Calculated properties

Mg10N4SeS3 [No. 1] / r²SCAN / incompressibility: 89 GPa
Y4Zn2Al [R-3m] / HSE / incompressibility: 49 GPa
Nb5CoSi2 [No. 115] / r²SCAN / incompressibility: 195 GPa
CsCl-type InLa [Pm-3m] / optB88-vdW / incompressibility: 52 GPa
La2Zn5In3 [No. 115] / PET-OMat-S (machine-learned potential) / incompressibility: 59 GPa
Fe5CoPt4 [No. 65] / EAM (force field) / incompressibility: 193 GPa
AgScS2 [No. 156] / GGA-PBEsol / incompressibility: 80 GPa
PtNiCu3Al5 [No. 99] / MACE-MPA-0 (machine-learned potential) / incompressibility: 144 GPa
Hg2Be4Se3Te3 [No. 156] / SG4 / incompressibility: 57 GPa
FeCo3Pt [No. 11] / EAM (force field) / incompressibility: 178 GPa
V2Au [No. 12] / r²SCAN / incompressibility: 184 GPa
ScAgZn6 [Cmmm], Cmmm order / PET-OMat-S (machine-learned potential) / incompressibility: 71 GPa
GdCoC2 [No. 9] / r²SCAN / incompressibility: 178 GPa
CaLu2O4 [No. 227] / MACE-MPA-0+D3(BJ) (machine-learned potential) / incompressibility: 121 GPa
CoRu7 [Fm-3m] / GGA-PBEsol / incompressibility: 333 GPa
HfZrMo2Si2 [Pmn21] / GGA-PBEsol / incompressibility: 196 GPa
Mn2Ru4SiGe [No. 123], in the unit cell of Mn2Co4SiGe / r²SCAN / incompressibility: 487 GPa
Co2Pd7 [No. 162] / EAM (force field) / incompressibility: 202 GPa
Mg6TiS8 [No. 225] / SevenNet-l3i5 (machine-learned potential) / incompressibility: 62 GPa
TaPd3 [No. 59] / HSE / incompressibility: 225 GPa
Cs2CoF5 [No. 123] / GGA-PBEsol / incompressibility: 25 GPa
LaPd [Pnma] / GGA-PBEsol / incompressibility: 77 GPa
Mg3CuTi4N8 [P1] / PET-MAD-S 1.6 (machine-learned potential) / incompressibility: 165 GPa
RuH3 [Pm-3m] / MACE-MPA-0 (machine-learned potential) / incompressibility: 198 GPa